DFT results

DFT (r2SCAN) predicts that a (11-20)-oriented Fe3Co2Ni surface (space group P3m1) (film 4.9 angstroms in thickness) (remark: not the ground state) has a net spin moment of 2.28 μB per atom. HISS+SOC gives a (10-10)-oriented Sc2GeS surface (space group R-3m) (film 4.3 angstroms in thickness) a work function φ of 3.45 eV. EV93 gives Lu replacing Y (Lu_Y) (site 2 of 2) in Y2ZnO4 (space group C2/m) (on 1 of 8 sublattice sites) a computed maximum bandgap in the neighbourhood of the Fermi energy of 3.535 eV and a computed gap between the highest occupied and lowest unoccupied levels of 3.535 eV. rMGGAC gives Pb replacing Al (Pb_Al) in In2AlBP4 (space group Amm2) (on 1 of 4 sublattice sites) a computed maximum bandgap in the neighbourhood of the Fermi energy of 0.305 eV and a computed gap between the highest occupied and lowest unoccupied levels of 0.000 eV.